Calculated properties

α-ThSi2-type lanthanum digermanide (I4_1/amd, #141) by r2SCAN meta-GGA → unit-cell edge length a 4.336 Å, lattice parameter c 15.404 Å [expt.: a = 4.321, c = 14.209 Å (α-ThSi2 type)]
amorphous Si2N2O with 1.7 NH2, 3.4 OH and 3.4 NH per nm², full inhibitor layer of butanethiol (bound by BuSH + NH2* → C4H9S* + NH3), 1.18 nm² cell, 1.7 molecules per nm² by HSE06-D3(BJ)//r²SCAN+rVV10 (remark: r2SCAN+rVV10 missed its lab check on layers' densities and losses; another form might fill its gaps; one patch of a glass that a learned potential made; the slab has a lower form; this layer may not form) → average ΔE of reaction per molecule -0.38 eV, ΔE for re-adding the most weakly bound molecule to the layer -0.34 eV
IrAl (Pm-3m, #221), Al randomly substituted for Ir, 11.8 per 100 lattice sites, or 24% of the Ir sites by DFT (PBEsol) (remark: a cell changed shape, which a film might not allow) → N(E_F) 0.29 states/(eV atom)
gas-phase reaction [V(SMe)4]2 → 2 V(SMe)4 by a collision-limit estimate on PBE0-D3(BJ) (remark: not checked against measurements; a ground state's spin is unsure) → upper-limit estimate of log10(k_∞ / s⁻¹) at T = 200 °C 7.0, upper-limit estimate of log10(k_∞ / s⁻¹) at T = 300 °C 9.2, upper-limit estimate of log10(k_∞ / s⁻¹) at T = 400 °C 10.6
pair of neutral Ru and Rh atoms in vacuum, lowest electronic state found by scalar-relativistic r²SCAN → energy gap between the two lowest electronic configurations found at 0.3 Å 0.16 eV, energy gap between the two lowest electronic configurations found at 0.35 Å 0.30 eV, energy gap between the two lowest electronic configurations found at 0.4 Å 0.48 eV, energy gap between the two lowest electronic configurations found at 0.45 Å 0.73 eV, energy gap between the two lowest electronic configurations found at 0.5 Å 0.67 eV, energy gap between the two lowest electronic configurations found at 0.6 Å 0.02 eV
O atom adsorbed on bare TiN(100), coverage 0.86 per nm² by RPBE (remark: a bond of the surface opens) → shortest O(adsorbate)-Ti(surface) bond length 1.65 Å
Mo (110), bare, reaction [C2H5O]* + Mo(cht)(CO)3 → [C2H5O]Mo(cht)(CO)2* + CO (Mo(cht)(CO)3 = tricarbonyl(cycloheptatriene)molybdenum) at a full inhibitor layer of ethanol (bound by EtOH → C2H5O* + ½ H2; 5.9 per nm²), 1.54 nm² cell by optB88-vdW//r²SCAN+rVV10 (remark: not checked against measurements; a spectator ligand has slipped on or left its metal) → overall energy change of reaction from isolated reactants to isolated products 1.33 eV
polar orthorhombic (Pca21) ZrO2 with La on 3.12% of the cation sites and Nb on 3.12% of the cation sites, stress-free, one quasi-random Zr30LaNbO64 cell, single domain, axis 1 the long one and 3 along the polarization as counted from fluorite by DFT-LDA (remark: not checked against measurements) → elastic stiffness constant C44 84 GPa, elastic stiffness constant C55 89 GPa, elastic stiffness constant C66 125 GPa